{"formula": "ordered Al₀.₂Sc₀.₈N", "sg": "No. 166", "xc": "PET-OMat-S (machine-learned potential)", "bulk modulus [GPa]": 199}
{"formula": "TaIr₅", "sg": "No. 12", "case": "constrained to the TaPt₅ lattice", "xc": "PBEsol", "density of states within about 0.2 eV of the Fermi level [states/eV per atom]": 0.932, "shear modulus (Hill average) [GPa]": 173.0, "Young's modulus (Hill average) [GPa]": 429.2, "Poisson's ratio (Hill average)": 0.241, "longitudinal speed of sound in a polycrystal [km/s]": 4.948, "transverse speed of sound in a polycrystal [km/s]": 2.891}